formula, symmetry, functional, remark, E_f [eV/atom], experimental value
BiPbK2Sb, "Ima2, No. 46", DFT-r2SCAN, -, -0.3, -
SnCdLi2Te4, "I-42m, No. 121", MACE-MPA-0 (machine-learned potential), -, -0.6, -
AlBa2SbO6, "Fm-3m, No. 225", DFT-PBEsol, -, -2.6, -
GaTaOCl4, "C2, No. 5", r²SCAN+rVV10, -, -1.7, -
NiCaN, "P42/mmc, No. 131", optB86b-vdW, -, -0.8, -
SrRbSbCl6, "P312, No. 149", AM05, -, -1.6, -
AgPdRhTa, "Pmmm, No. 47", DFT-HSE06, -, -0.2, -
gamma-Mg2SiO4, -, DFT-PBEsol, -, -2.8, "formation enthalpy -513.3 kcal/mol (spinel, 298 K)"
Mg2ScIn, P4/mmm, rVV10, -, -0.2, -
MnCd4SeTe4, "R3m, No. 160", DFT-r2SCAN, not the ground state, -0.6, -
FeVF6, "R-3, No. 148", DFT-PBEsol, -, -2.5, -
TiGeO4, "P21/c, No. 14", DFT-PBEsol, -, -2.4, -
HgZnPd10, "C2/m, No. 12", DFT-HSE06, -, -0.3, -
Sc4C2SbTe, P-6m2, vdW-DF2, -, -0.8, -
Zn2PbGeP4, I-4, DFT (LDA), -, -0.1, -
AlGaTeS2, "Cmc21, No. 36", rVV10, -, -0.7, -
Sr2LaTaO6, C2/m, DFT-r2SCAN, -, -3.4, -
Pt8Ta, "I4/mmm, No. 139", r²SCAN-L, -, -0.4, -
Hf4ZrS5Se5, P3m1, MS-PBEl, doubtful: it includes the strain energy of another functional's geometry, -1.4, -
SrCo2As2, I4/mmm, DFT-r2SCAN, -, -0.6, -
Zn5Be2S4Se3, "R3m, No. 160", PET-OMAD-S (machine-learned potential), -, -0.8, -
Zn2MnBa2Sb2O2, "I4/mmm, No. 139", r²SCAN+rVV10, -, -1.5, -
Ti2NbGeSi5, C2, r²SCAN+SOC, -, -0.5, -
Al4CuSi, "R-3m, No. 166", DFT-r2SCAN, -, 0.0, -